Computed values

We ran r²SCAN+rVV10 on the strontium lead titanium oxide SrPbTi2O6 [P4/mmm] (-2% biaxial strain in the (001) plane) and found that its directional harmonic mean hole mass ⟨1/m_h*⟩⁻¹ is 0.773 m_0, its E(ε) − E(0) is 13.04 meV per atom and its mean in-plane normal stress in the tension-positive convention is -8.770 GPa.

We ran r²SCAN on the tungsten molybdenum oxide W2MoO9 [Cmmm] (-2.25% biaxial strain in the (001) plane) (remark: doubtful) and found that its directional harmonic mean hole mass ⟨1/m_h*⟩⁻¹ is 1.804 m_0 and its E(ε) − E(0) is 24.44 meV per atom.

When Ge2N2O [Cmc21] (-2% biaxial strain in the (010) plane) is calculated with AM05, the directional harmonic mean hole mass ⟨1/m_h*⟩⁻¹ is 1.516 m_0.

When Ba2AlTaO6 [P4/mmm] (+2% biaxial strain in the (100) plane, other dimensions held) is calculated with vdW-DF-C09 (remark: doubtful), the directional harmonic mean hole mass ⟨1/m_h*⟩⁻¹ is 1.380 m_0.

We ran GFN1-xTB (tight binding) on C3Si2 [R3m] and found that its directional harmonic mean hole mass ⟨1/m_h*⟩⁻¹ is 0.940 m_0.

When the tin zinc oxide SnZnO2 [P4mm] (at 3 GPa) is calculated with optB88-vdW+U, the directional harmonic mean hole mass ⟨1/m_h*⟩⁻¹ is 0.691 m_0.

When the strontium aluminum tantalum oxide Sr2AlTaO6 [P4/mmm] is calculated with GGA-PBEsol (remark: doubtful), the directional harmonic mean hole mass ⟨1/m_h*⟩⁻¹ is 1.219 m_0.

We ran GGA-PBE on MoWS3Se [Cm] and found that its directional harmonic mean hole mass ⟨1/m_h*⟩⁻¹ is 0.783 m_0.